Task: estimate the PET-MAD corrected by r2SCAN, by classical dynamics result for Cu7Se4 (Pnma) (element: Cu, temperature: 600, vacancies: 0).
Answer: log₁₀ of the 600 K Cu self-diffusivity D* (defect-free lattice, may be an upper limit) -5.00 log₁₀ of cm²/s and Cu diffusion activation energy Ea (pristine crystal, MD with a DFT-corrected MLIP) 0.19 eV